{"formula": "6H-CSi", "sg": "#186", "xc": "r2SCAN", "remark": "signs depend on the cell's orientation", "lattice contribution to the linear electro-optic coefficient r33 [pm/V]": -0.67}
{"formula": "CaY3Ti4O12", "sg": "P1", "xc": "r²SCAN+U", "heat of formation [eV/atom]": -3.56}
{"formula": "CaGa2Ir2", "sg": "#139", "case": "iridium-193 Mössbauer spectra", "xc": "r2SCAN", "quadrupolar splitting for Ir [mm/s]": 3.70, "Vzz at the Ir nucleus [×10²¹ V/m²]": 24.0, "ηQ(Ir)": 0.00}
{"formula": "junction between Ga0.0625Al0.9375N and Al0.8125In0.1875N, (0001) orientation, at the in-plane lattice constant of GaN", "xc": "HSE06 + SOC", "remark": "this method failed a lab check: barrier for holes", "valence band discontinuity ΔEv (positive if higher in Ga0.0625Al0.9375N) [eV]": -0.053}
{"formula": "MnNaSSe", "sg": "#59", "xc": "r²SCAN + SOC", "m_orb(Mn) for M ∥ [0.08 1 0] [μ_B]": 0.009, "Mn orbital moment for magnetization along the c axis [μ_B]": 0.012}
{"formula": "ilmenite-type GeMgO3", "case": "Ge interstitial, at the defect's most favorable μ limit", "xc": "r²SCAN with HSE06 band edges", "remark": "further charges may be stable", "defect formation energy at the valence band maximum (q = +3) [eV]": -4.56, "defect formation energy at the valence band maximum (q = +2) [eV]": -1.44, "defect formation energy at the valence band maximum (q = +1) [eV]": 3.75}
{"formula": "Au2Mn2Pd", "sg": "#12", "xc": "r²SCAN + SOC", "MCA constant [MJ/m³]": 0.80, "magnetic anisotropy ΔE [meV per magnetic atom]": 0.20}
{"formula": "Br3Cl2Cs6", "sg": "#12", "xc": "r²SCAN+rVV10", "average volume per atom [A^3/atom]": 49.2}
{"formula": "CoMnSi2Y", "sg": "#119", "xc": "r²SCAN + SOC", "MCA constant [MJ/m³]": -0.21, "magnetic anisotropy ΔE [meV per magnetic atom]": -0.051}
{"formula": "Cd2OSe", "sg": "#122", "case": "Se interstitial, at the defect's most favorable μ limit", "xc": "r²SCAN with HSE06 band edges", "defect formation energy at the valence band maximum (q = +4) [eV]": 0.41, "defect formation energy at the valence band maximum (q = +2) [eV]": 0.51}
{"formula": "BaSi2O2N2", "sg": "Pbcn", "case": "V on Si's site, in the growth that favours it most", "xc": "r²SCAN with HSE06 band edges", "formation energy (EF = Eg/2) [eV]": 1.39}
{"formula": "BrCl2Ir", "sg": "#12", "case": "iridium-193 Mössbauer spectra", "xc": "r²SCAN+rVV10", "quadrupolar splitting for Ir [mm/s]": 0.54, "Vzz at the Ir nucleus [×10²¹ V/m²]": 3.38, "ηQ(Ir)": 0.42}
{"formula": "Ca2MgSb2", "sg": "Cmc21", "xc": "r²SCAN + SOC", "remark": "The undoped crystal's own electrons and holes change the coefficient by 10 μV/K or more up to 10¹⁸ per cm³ at 900 K, and the second set's often at heavier doping and lower temperature too. Those values hang on the gap, and on giving electrons and holes the same relaxation time. r2SCAN usually makes a gap too narrow. HSE06 gives these bands a gap of 0.85 eV", "intrinsic conductivity normalised by the relaxation time τ at 300 K [×10¹⁸ per Ω m s]": 1.6e-06}
{"formula": "Y8Pd2Au", "sg": "C2/m", "xc": "r2SCAN", "modulus of the gold nuclear quadrupole coupling e²Qq/h [MHz]": 70.8, "highest ν_NQR(Au) [MHz]": 40.7}
{"formula": "CLa2Sr", "sg": "#164", "xc": "r2SCAN", "modulus of the lanthanum nuclear quadrupole coupling e²Qq/h [MHz]": 20.8, "highest ν_NQR(La) [MHz]": 4.46, "Vzz at the C nucleus [×10²¹ V/m²]": 0.25}
{"formula": "CaMgYZn", "sg": "#99", "xc": "r2SCAN", "Vzz at the Mg nucleus [×10²¹ V/m²]": 0.09, "ηQ(Mg)": 0.00, "modulus of the magnesium nuclear quadrupole coupling e²Qq/h [MHz]": 0.427, "highest ν_NQR(Mg) [MHz]": 0.128, "Vzz at the Zn nucleus [×10²¹ V/m²]": 0.21}